- tetragonal HfAgIn2 (space group P4/mmm): DFT-r2SCAN K0 100 GPa